Calculated properties

Within r2SCAN+U, MgCrBO4 (Pnma) is found to have a Weiss temperature of -96 K. LaCrPoO6 (P-31c, #163) was studied in r²SCAN, where its Weiss temperature equals -410 K. Ti6IrSn2 (P-62m, #189) was studied in r²SCAN (remark: With all its spins parallel, the crystal lies 34 meV per spin above this order in r2SCAN, which is far less than in the model. So its spins don't follow the model, and none of these values can be relied on), where its Weiss temperature equals -469 K. BaMnFeAs2 (I-4m2, #119) was studied in r²SCAN, where its Weiss temperature equals -1340 K. Within r2SCAN+U, SrCa2VF8 (P2/m, #10) is found to have a Weiss temperature of -0.91 K. Within r2SCAN+U, CaMn(CO3)2 (R-3) is found to have a Weiss temperature of -12 K. Within r2SCAN+U+rVV10, Tl6MnCl8 (Fm-3m, #225) is found to have a Weiss temperature of -1.5 K. Within r2SCAN+U+rVV10, CrH2F2 (C2/m, #12) is found to have a Weiss temperature of 9.7 K. Within r2SCAN+U, Sr3MnTi2O9 (P-3m1) is found to have a Weiss temperature of -59 K. Within r2SCAN+U, BaMoF5 (C2/c, #15) is found to have a Weiss temperature of -19 K. CuIrAsO6 (C2/c, #15) was studied in r2SCAN+U, where its Weiss temperature equals -47 K. Tl3Cd2MnCl9 (P-3m1, #164) was studied in r2SCAN+U+rVV10, where its Weiss temperature equals -29 K. RbTlMnBr4 (P21/m) was studied in r2SCAN+U+rVV10, where its Weiss temperature equals -5.1 K. Within r²SCAN, La2Co2GaC (Immm, #71) (remark: With all its spins parallel, the crystal lies 14 meV per spin above this order in r2SCAN, which is far less than in the model. So its spins don't follow the model, and none of these values can be relied on) is found to have a Weiss temperature of -220 K. Gd3NbO7 (P-1, #2) was studied in r²SCAN, where its Weiss temperature equals -19 K. K2RuBr6 (C2/m, #12) was studied in r2SCAN+rVV10, where its Weiss temperature equals -81 K.